At the r2SCAN + T-matrix and Boltzmann transport level, Ge on C's site in 4H-SiC [P63mc] (4H polytype, hexagonal (h) C site, charge +2, 2 unpaired electrons, no free-carrier scattering, 1e20 defects/cm³) (remark: this method missed its lab check on dopants that give free carriers; the defect's scattering is probably a little low; leaves out scattering by the defect's spin or reorientation; rough, as its electronic state depends on the k-points; the force constants are rough; sensitive to a small gap between the defect's levels) shows a lattice thermal conductivity at 300 K (perpendicular to c) of 138 W/(m K) and a lattice thermal conductivity at 300 K (along c) of 123 W/(m K).